compound, case, method, remark, energy of the transition state with respect to the separated reactants [eV], activation energy E_a referenced to the adsorbed state [eV], energy of the adsorbed products relative to the separated reactants [eV], energy of the separated products relative to the separated reactants [eV]
amorphous SiO2 with 4.1 OH per nm², "reaction [C5H13O2Si]* + Mo(CO)6 → [C5H13O2Si]Mo(CO)5* + CO at a full inhibitor layer of trimethoxy(propyl)silane (bound by Si(nPr)(OMe)3 + H* → SiC5H13O2* + CH4O; 2.8 per nm²), 1.45 nm² cell", rev-vdW-DF2//r²SCAN+rVV10, not checked against measurements; one patch of a glass that a learned potential made; the slab has a lower form, 1.27, 1.72, 0.96, 0.96